First-principles data

## TiGaAl (P4/nmm), lattice parameters set to HfGaAl values
r²SCAN results
remark: doubtful
in-plane Drude plasma frequency: 2.992 eV